## monoclinic ordered Sc0.125Al0.875N [Cm, No. 8], B(N) defect, ordered alloy, Wyckoff position 2a, coordinated by 4 Al at an average distance of 1.94 Å, chemical potentials referenced to the elemental phases
HSE results
remark: not checked against measurements
formation energy with Fermi level at valence band top (charge +5): -1.63 eV
formation energy with Fermi level at valence band top (charge +4): -0.64 eV

## cubic ordered Mg0.25Zn0.75Se [P-43m, No. 215], P(Mg) defect, ordered alloy, at the chemical-potential limit that minimizes the defect formation energy, μ_P = 0 eV and μ_Mg = -2.59 eV referenced to the elements
r²SCAN with HSE06 band edges results
remark: a lower state may be missing; not checked against measurements
formation energy with Fermi level at valence band top (charge -3): 10.49 eV

## cubic gallium aluminum phosphide Ga₃AlP₄ [No. 215], Bi replacing Al, atomically ordered alloy, growth limit most favourable to defect formation, bismuth and aluminum chemical potentials of 0 and -1.49 eV, respectively, measured from the elements
r²SCAN with HSE06 band edges results
remark: not checked against measurements
formation energy with Fermi level at valence band top (charge +2): 0.41 eV
formation energy with Fermi level at valence band top (charge +1): 0.97 eV
formation energy with Fermi level at valence band top (charge 0): 2.17 eV
formation energy with Fermi level at valence band top (charge -2): 7.41 eV
formation energy with Fermi level in mid gap: 2.11 eV

## cubic ordered Ga0.875Al0.125As [F-43m, No. 216], W(i) defect, ordered alloy, at the chemical-potential limit that minimizes the defect formation energy, μ_W = 0 eV referenced to the element
r²SCAN with HSE06 band edges results
remark: a lower state may be missing; not checked against measurements
formation energy with Fermi level at valence band top (charge +3): 3.74 eV
formation energy with Fermi level at valence band top (charge +2): 3.69 eV
formation energy with Fermi level at valence band top (charge +1): 4.07 eV
formation energy with Fermi level at valence band top (charge 0): 4.91 eV
formation energy with Fermi level in mid gap: 4.81 eV

## wurtzite InN [P6_3mc, No. 186], Ar(i) defect, best-case growth conditions for incorporation, μ_Ar = 0 eV with the elemental standard state as zero
r²SCAN with HSE06 band edges results
remark: an unsure finite-size correction; a lower state may be missing; not checked against measurements
formation energy with Fermi level at valence band top (charge 0): 6.19 eV
formation energy with Fermi level in mid gap: 6.19 eV

## monoclinic ordered Ga0.125Al0.875N [Cm, No. 8], Pt(Ga) defect, ordered alloy, chemical potentials referenced to the elemental phases
HSE results
remark: a hybrid suits this metal reservoir poorly; not checked against measurements
formation energy with Fermi level at valence band top (charge -2): 12.15 eV
formation energy with Fermi level at valence band top (charge -3): 16.38 eV

## normal spinel MgAl2O4, Ba(Al) defect, at the chemical-potential limit giving the lowest formation energy, Δμ(Ba) = -5.34 eV, Δμ(Al) = -6.77 eV (elemental references)
r²SCAN with HSE06 band edges + a polaron self-interaction correction results
remark: not converged with the cell's size; not checked against measurements
formation energy with Fermi level at valence band top (charge 0): 7.08 eV

## tetragonal ordered AlSb0.5As0.5 [P-4m2, No. 115], Sn(Sb) defect, ordered alloy, chemical potentials referenced to the elemental phases
HSE results
remark: not converged with the cell's size; not checked against measurements
formation energy with Fermi level at valence band top (charge +1): 1.57 eV

## monoclinic BiSbTe3 [P2/m, No. 10], Nb(Sb) defect, ordered alloy, at the chemical-potential limit that minimizes the defect formation energy, μ_Nb = -1.37 eV and μ_Sb = -0.12 eV referenced to the elements
r²SCAN+rVV10 with HSE06 band edges results
remark: an unsure finite-size correction; not checked against measurements
formation energy with Fermi level at valence band top (charge +2): 0.63 eV
formation energy with Fermi level at valence band top (charge +1): 0.83 eV
formation energy with Fermi level at valence band top (charge 0): 1.15 eV
formation energy with Fermi level at valence band top (charge -1): 1.67 eV
formation energy with Fermi level in mid gap: 1.13 eV

## ferroelectric LiTaO3, Au(Ta) defect, at the chemical-potential limit giving the lowest formation energy, Δμ(Au) = 0 eV, Δμ(Ta) = -8.51 eV (elemental references)
r²SCAN with HSE06 band edges results
remark: not checked against measurements
formation energy with Fermi level at valence band top (charge +3): 1.15 eV
formation energy with Fermi level at valence band top (charge +2): 1.91 eV
formation energy with Fermi level at valence band top (charge +1): 2.82 eV
formation energy with Fermi level at valence band top (charge 0): 3.79 eV
formation energy with Fermi level at valence band top (charge -1): 6.52 eV
formation energy with Fermi level at valence band top (charge -2): 9.39 eV

## rhombohedral AlF3, S(F) defect, chemical potentials referenced to the elemental phases
HSE results
remark: an unsure finite-size correction; not checked against measurements
formation energy with Fermi level at valence band top (charge +5): -4.88 eV

## beta-Si3N4, Ta(Si) defect, at the chemical-potential limit giving the lowest formation energy, Δμ(Ta) = -1.67 eV, Δμ(Si) = -1.6 eV (elemental references)
r²SCAN with HSE06 band edges results
remark: an unsure finite-size correction; not checked against measurements
formation energy with Fermi level at valence band top (charge -3): 17.05 eV

## A-La2O3, Li(La) defect, at the chemical-potential limit giving the lowest formation energy, Δμ(Li) = -2.42 eV, Δμ(La) = -7.53 eV (elemental references)
r²SCAN with HSE06 band edges results
remark: not checked against measurements
formation energy with Fermi level at valence band top (charge 0): 2.54 eV
formation energy with Fermi level at valence band top (charge -2): 5.26 eV
formation energy with Fermi level in mid gap: -0.03 eV

## ordered Hf0.5Zr0.5O2 [P2_1, No. 4], K(Zr) defect, ordered alloy, chemical potentials referenced to the elemental phases
HSE results
remark: a hybrid suits this metal reservoir poorly; not checked against measurements
formation energy with Fermi level at valence band top (charge -3): 17.09 eV

## zinc-blende CdTe, Se(Te) defect, at the chemical-potential limit giving the lowest formation energy, Δμ(Se) = -0.42 eV, Δμ(Te) = 0 eV (elemental references)
r²SCAN+rVV10 with HSE06 band edges results
remark: not checked against measurements
formation energy with Fermi level at valence band top (charge 0): 0.09 eV
formation energy with Fermi level in mid gap: 0.09 eV

## zinc-blende ZnS [F-43m, No. 216], Rh(Zn) defect, at the chemical-potential limit giving the lowest formation energy, Δμ(Rh) = -0.25 eV, Δμ(Zn) = -1.07 eV (elemental references)
r²SCAN with HSE06 band edges results
remark: not checked against measurements
formation energy with Fermi level at valence band top (charge +2): 0.79 eV
formation energy with Fermi level at valence band top (charge +1): 1.00 eV
formation energy with Fermi level at valence band top (charge 0): 1.72 eV
formation energy with Fermi level at valence band top (charge -1): 4.12 eV
formation energy with Fermi level at valence band top (charge -2): 7.62 eV
formation energy with Fermi level at valence band top (charge -3): 11.34 eV

## fluorite CaF2, Cl(i) defect, best-case growth conditions for incorporation, μ_Cl = -1.2 eV with the elemental standard state as zero
r²SCAN with HSE06 band edges results
remark: a lower state may be missing; not checked against measurements
formation energy with Fermi level at valence band top (charge +2): 1.42 eV

## HfSiO4 [I41/amd], Ag on Hf's site, with the pure elements as reservoirs
HSE results
remark: a hybrid suits this metal reservoir poorly; not checked against measurements
formation energy with Fermi level at valence band top (charge -3): 22.68 eV

## PbZrO3 [Pbam], Sn on Pb's site, on the 4g site with 4 O neighbours at a mean 2.50 Å, in the growth that favours it most, with chemical potentials relative to the elements of -0.8 eV for Sn and 0 eV for Pb
r²SCAN with HSE06 band edges results
remark: not checked against measurements
formation energy with Fermi level at valence band top (charge -3): 12.59 eV

## luzonite Ga0.75Al0.25As, Ag(i) defect, ordered alloy, at the chemical-potential limit that minimizes the defect formation energy, μ_Ag = 0 eV referenced to the element
r²SCAN with HSE06 band edges results
remark: a lower state may be missing; not checked against measurements
formation energy with Fermi level at valence band top (charge +1): 1.30 eV
formation energy with Fermi level in mid gap: 2.14 eV

## wurtzite BeO [P6_3mc, No. 186], Gd(Be) defect, at the chemical-potential limit giving the lowest formation energy, Δμ(Gd) = -0.68 eV, Δμ(Be) = -0.16 eV (elemental references)
r²SCAN with HSE06 band edges results
remark: the guest's 4f shell is frozen; not checked against measurements
formation energy with Fermi level at valence band top (charge +1): 0.14 eV
formation energy with Fermi level at valence band top (charge 0): 7.95 eV
formation energy with Fermi level at valence band top (charge -1): 16.33 eV
formation energy with Fermi level at valence band top (charge -2): 24.96 eV
formation energy with Fermi level in mid gap: 4.92 eV

## GaAlSb2 [P-4m2], Pt on Ga's site, an ordered alloy, in the growth that favours it most, with chemical potentials relative to the elements of -1.91 eV for Pt and -0.41 eV for Ga
r²SCAN+rVV10 with HSE06 band edges results
remark: not checked against measurements
formation energy with Fermi level at valence band top (charge -1): 3.57 eV
formation energy with Fermi level at valence band top (charge -2): 4.56 eV

## rhombohedral Bi3SbTe6 [R-3m, No. 166], Ta(i) defect, ordered alloy, at the chemical-potential limit that minimizes the defect formation energy, μ_Ta = -0.84 eV referenced to the element
r²SCAN+rVV10 with HSE06 band edges results
remark: a lower state may be missing; an unsure finite-size correction; not checked against measurements
formation energy with Fermi level at valence band top (charge +5): 1.05 eV

## orthorhombic ordered Mg0.5Zn0.5O [Pmc2_1, No. 26], Ru(Zn) defect, ordered alloy, at the chemical-potential limit that minimizes the defect formation energy, μ_Ru = 0 eV and μ_Zn = -1.49 eV referenced to the elements
r²SCAN with HSE06 band edges results
remark: the host itself is unstable; the chemical potentials are unsure; the defect may not keep this charge in a larger cell; an unsure finite-size correction; not checked against measurements
formation energy with Fermi level at valence band top (charge +4): -1.67 eV

## tetragonal ordered Mg0.5Zn0.5Se [P-4m2, No. 115], W(i) defect, ordered alloy, at the chemical-potential limit that minimizes the defect formation energy, μ_W = 0 eV referenced to the element
r²SCAN+rVV10 with HSE06 band edges results
remark: a lower state may be missing; the defect may not keep this charge in a larger cell; not checked against measurements
formation energy with Fermi level at valence band top (charge -2): 13.00 eV

## monoclinic ZrO2 [P21/c], P on O's site, on the 4e site with 3 Zr + 1 O neighbours at a mean 2.21 Å, with the pure elements as reservoirs
HSE results
remark: an unsure finite-size correction; not checked against measurements
formation energy with Fermi level at valence band top (charge +7): -11.82 eV

## 2H-WS2, Zr(W) defect, chemical potentials referenced to the elemental phases
HSE results
remark: a hybrid suits this metal reservoir poorly; not checked against measurements
formation energy with Fermi level at valence band top (charge -2): 0.10 eV

## cubic ordered In0.25Al0.75P [P-43m, No. 215], Mn(i) defect, ordered alloy, at the chemical-potential limit that minimizes the defect formation energy, μ_Mn = -0.58 eV referenced to the element
r²SCAN with HSE06 band edges results
remark: a lower state may be missing; an unsure finite-size correction; not checked against measurements
formation energy with Fermi level at valence band top (charge +3): 0.13 eV

## MgZn7Se8 [F-43m], Er on Zn's site, an ordered alloy, on the 4b site with 4 Se neighbours at a mean 2.47 Å, in the growth that favours it most, with chemical potentials relative to the elements of -2.82 eV for Er and 0 eV for Zn
r²SCAN with HSE06 band edges results
remark: the guest's 4f shell is frozen; not checked against measurements
formation energy with Fermi level at valence band top (charge +1): -0.41 eV
formation energy with Fermi level at valence band top (charge -1): 5.18 eV
formation energy with Fermi level in mid gap: 0.84 eV

## InAl3As4 [P-43m], Cl on As's site, an ordered alloy, in the growth that favours it most, with chemical potentials relative to the elements of -2.24 eV for Cl and -0.78 eV for As
r²SCAN with HSE06 band edges results
remark: not checked against measurements
formation energy with Fermi level at valence band top (charge +2): 0.25 eV
formation energy with Fermi level at valence band top (charge 0): 2.70 eV
formation energy with Fermi level at valence band top (charge -2): 7.34 eV
formation energy with Fermi level in mid gap: 2.40 eV

## α-TeO2, Mn(Te) defect, chemical potentials referenced to the elemental phases
HSE results
remark: a hybrid suits this metal reservoir poorly; not checked against measurements
formation energy with Fermi level at valence band top (charge -2): 1.98 eV

## rhombohedral LiNbO3 [R3c, No. 161], Co(Nb) defect, at the chemical-potential limit giving the lowest formation energy, Δμ(Co) = -1.87 eV, Δμ(Nb) = -7.72 eV (elemental references)
r²SCAN with HSE06 band edges results
remark: not checked against measurements
formation energy with Fermi level at valence band top (charge -3): 10.38 eV
formation energy with Fermi level in mid gap: 2.31 eV